Calculated properties

Ir(111)/wurtzite-type BeO(10−10) | r²SCAN+rVV10 with HSE06 band edges | electron barrier: 5.96 eV
a-Ti0.6Al0.4O1.8/Ge gate stack | r²SCAN with hybrid band edges (remark: a learned potential made the glass; this method failed its lab check) | electron barrier: 1.26 eV | hole barrier: 3.468 eV
amorphous Ho2O3 on InP | r²SCAN with hybrid band edges (remark: a learned potential made the glass; this method failed its lab check; 4f levels left out) | electron barrier: 1.942 eV | hole barrier: 1.973 eV
cubic TbTe(100)/cubic AgCl(100) | r²SCAN+rVV10 with HSE06 band edges (remark: this method failed a lab check: a barrier's change between two metals on one substrate; 4f levels left out) | electron barrier: 0.65 eV | hole barrier: 1.71 eV
Pmmn Cu3Al(100) on Cmc21 Si2N2O(010) | r²SCAN+rVV10 with HSE06 band edges (remark: this method failed a lab check: a barrier's change between two metals on one substrate) | electron barrier: 4.45 eV | hole barrier: 2.20 eV
LaIr5/AlGaN2(0001) | r²SCAN with HSE06 band edges (remark: this method failed its lab check) | electron barrier: 2.12 eV | hole barrier: 2.06 eV
Nb/ZnSe(110) | r²SCAN with HSE06 band edges (remark: this method failed a lab check: a barrier's change between two contacts on one III–V crystal; this method failed a lab check: a barrier's change between two nitrides or other such compounds on Si or Ge) | electron barrier: 0.70 eV | hole barrier: 1.59 eV
tetragonal TiAlN2(001) [rock salt (100)]/orthorhombic LiC(101) | r²SCAN+rVV10 with HSE06 band edges (remark: this method failed a lab check: a barrier's change between two metals on one substrate) | electron barrier: 0.42 eV | hole barrier: 4.23 eV
TaRu/GaP(001) | r²SCAN with HSE06 band edges (remark: this method failed its lab check) | electron barrier: 1.05 eV | hole barrier: 1.19 eV
TaPd3/GaSb(110) | r²SCAN with HSE06 band edges (remark: this method failed its lab check) | electron barrier: 0.36 eV | hole barrier: 0.18 eV
MoSi2/ZnSe(110) | r²SCAN with HSE06 band edges (remark: this method failed a lab check: a barrier's change between two contacts on one III–V crystal; this method failed a lab check: a barrier's change between two nitrides or other such compounds on Si or Ge) | electron barrier: 0.98 eV | hole barrier: 1.32 eV
monolayer GeSe on VTe2 | r²SCAN+rVV10 with HSE06 band edges (remark: this method failed a lab check: a barrier's change between two contacts, against spectra) | electron barrier: 1.465 eV | hole barrier: 0.405 eV
Ta5Si3/Si(001), with Bi segregation | r²SCAN with HSE06 band edges (remark: this method failed its lab check) | electron barrier: 0.46 eV | hole barrier: 0.66 eV
PtTe2–monolayer GeS interface | r²SCAN+rVV10 with HSE06 band edges (remark: this method failed a lab check: a barrier's change between two contacts, against spectra) | electron barrier: 1.158 eV | hole barrier: 1.241 eV
a-Si0.8In0.2O1.9/GaN gate stack | r²SCAN with hybrid band edges (remark: a learned potential made the glass; this method failed a lab check: barrier for electrons) | electron barrier: 1.674 eV
cubic Co(111)/orthorhombic SrZnO2(001) | r²SCAN+rVV10 with HSE06 band edges (remark: this method failed a lab check: a barrier's change between two metals on one substrate) | electron barrier: 0.80 eV | hole barrier: 3.06 eV
a-Ta0.7Ho0.3O2.2/GaN gate stack | r²SCAN with hybrid band edges (remark: a learned potential made the glass; this method failed a lab check: barrier for electrons; 4f levels left out) | electron barrier: 1.377 eV
PtGe2/InAlP2(110) | r²SCAN with HSE06 band edges (remark: this method failed a lab check: a barrier's change between two contacts on one III–V crystal; this method failed a lab check: a barrier's change between two nitrides or other such compounds on Si or Ge) | electron barrier: 1.41 eV | hole barrier: 0.82 eV
orthorhombic HfTe5(010)/hexagonal YSF(0001) | r²SCAN+rVV10 with HSE06 band edges (remark: this method failed a lab check: a barrier's change between two metals on one substrate) | electron barrier: 2.23 eV | hole barrier: 1.30 eV
CaSi/Si(111), with As segregation | r²SCAN with HSE06 band edges (remark: this method failed its lab check) | electron barrier: 0.69 eV | hole barrier: 0.43 eV
a-Zr0.7La0.3O1.13N0.48/monolayer MoS2 gate stack | r²SCAN with hybrid band edges (remark: a learned potential made the glass; this method failed its lab check) | electron barrier: 2.581 eV | hole barrier: -0.789 eV
Zr/AlN(10-10) | r²SCAN with HSE06 band edges (remark: this method failed its lab check) | electron barrier: 2.54 eV | hole barrier: 3.07 eV
Te_Ge at the NiGe(001)/Ge(001) interface, 1.03×10¹⁴ atoms/cm² | HSE (remark: the Fermi level reaches a band edge; an idealized interface; the same calculation in r2SCAN failed its lab check) | electron barrier: 0.70 eV | hole barrier: 0.04 eV
cubic Pt(100)/cubic NbFeSb(100) | r²SCAN+rVV10 with HSE06 band edges (remark: this method failed a lab check: a barrier's change between two metals on one substrate) | electron barrier: 0.50 eV | hole barrier: 0.76 eV
a-Be0.9Ge0.1O1.1/4H-SiC gate stack | r²SCAN with hybrid band edges (remark: a learned potential made the glass; this method failed a lab check: barrier for electrons) | electron barrier: 1.657 eV
Pd(111)/thortveitite-type Sc2Si2O7(110) | r²SCAN+rVV10 with HSE06 band edges | electron barrier: 2.56 eV
Pd2Si/BP(110) | r²SCAN with HSE06 band edges (remark: this method failed a lab check: a barrier's change between two contacts on one III–V crystal; this method failed a lab check: a barrier's change between two nitrides or other such compounds on Si or Ge) | electron barrier: 1.27 eV | hole barrier: 0.67 eV
PdSn4/CdZnTe2(110) | r²SCAN with HSE06 band edges (remark: this method failed its lab check) | electron barrier: 0.72 eV | hole barrier: 0.76 eV
Au/BAs(001) | r²SCAN with HSE06 band edges (remark: this method failed a lab check: a barrier's change between two contacts on one III–V crystal; this method failed a lab check: a barrier's change between two nitrides or other such compounds on Si or Ge) | electron barrier: 1.21 eV | hole barrier: 0.55 eV
hexagonal LiPd(0001)/orthorhombic YAlO3(001) | r²SCAN+rVV10 with HSE06 band edges (remark: this method failed a lab check: a barrier's change between two metals on one substrate) | electron barrier: 2.39 eV | hole barrier: 4.97 eV
Ir/Ga2AsP(001) | r²SCAN with HSE06 band edges (remark: this method failed a lab check: a barrier's change between two contacts on one III–V crystal; this method failed a lab check: a barrier's change between two nitrides or other such compounds on Si or Ge) | electron barrier: 1.16 eV | hole barrier: 0.65 eV
hexagonal Ti2AlC(0001)/cubic ZnCr2O4(111) | r²SCAN+rVV10 with HSE06 band edges (remark: this method failed a lab check: a barrier's change between two metals on one substrate) | electron barrier: 1.54 eV | hole barrier: 2.71 eV